Within LAK, ZnSiO3 (R3c) is found to have a strong optical absorption onset E_onset at 10 μm⁻¹ of 6.313 eV, a reflectance at 589 nm of 9.166 %, a refractive index at 589 nm of 1.868, an extinction coefficient at 589 nm of 0.000, a refractive index at 193 nm of 2.162 and an extinction coefficient at 193 nm of 0.167. When ZnSiO3 (amorphous) is measured, the refractive index is 1.65 (at 589 nm).
LaGaTeSe (Pm) (4 + 4 superlattice) was studied in MS-PBEl, where its strong optical absorption onset E_onset at 10 μm⁻¹ equals 1.769 eV, its reflectance at 589 nm equals 44.87 %, its refractive index at 589 nm equals 4.699, its extinction coefficient at 589 nm equals 1.270, its refractive index at 193 nm equals 1.136 and its extinction coefficient at 193 nm equals 2.252.
Within DFT (r2SCAN), rhombohedral perovskite KNbO₃ is found to have a strong optical absorption onset E_onset at 10 μm⁻¹ of 3.706 eV, a refractive index at 589 nm of 2.375 and an extinction coefficient at 589 nm of 0.000. Measurements on KNbO3 (Amm2) find a refractive index of 2.33 (at 633 nm).
Within DFT (r2SCAN), SiGe (No. 4) (2/2 SL) is found to have a strong optical absorption onset E_onset at 10 μm⁻¹ of 1.578 eV, a reflectance at 589 nm of 56.54 %, a refractive index at 589 nm of 6.414, an extinction coefficient at 589 nm of 2.016, a refractive index at 193 nm of 0.946 and an extinction coefficient at 193 nm of 2.732.
Within WC, ScGaInAlN₄ (No. 6) (1/1 SL) (remark: doubtful: the cells may differ in a second way, such as a distortion that only some of them made, so their differences needn't come from the stated change) is found to have a strong optical absorption onset E_onset at 10 μm⁻¹ of 3.242 eV.
Within DFT (PBEsol), SrPbH₂O₂ClBr (No. 156) (1/1 SL) is found to have a strong optical absorption onset E_onset at 10 μm⁻¹ of 4.012 eV, a reflectance at 589 nm of 12.97 %, a refractive index at 589 nm of 2.125, an extinction coefficient at 589 nm of 0.000, a refractive index at 193 nm of 2.391 and an extinction coefficient at 193 nm of 1.104.
Within hybrid DFT (HSE06), RbKCu₂C₄ (No. 115) (1/1 SL) is found to have a strong optical absorption onset E_onset at 10 μm⁻¹ of 3.626 eV, a reflectance at 589 nm of 8.723 %, a refractive index at 589 nm of 1.838, an extinction coefficient at 589 nm of 0.000, a refractive index at 193 nm of 1.383 and an extinction coefficient at 193 nm of 0.500.
Cs₂LaScCd₂S₆ (No. 12) (1/1 SL) was studied in WC, where its strong optical absorption onset E_onset at 10 μm⁻¹ equals 2.707 eV, its reflectance at 589 nm equals 21.38 %, its refractive index at 589 nm equals 2.720, its extinction coefficient at 589 nm equals 0.001, its refractive index at 193 nm equals 1.905 and its extinction coefficient at 193 nm equals 1.577.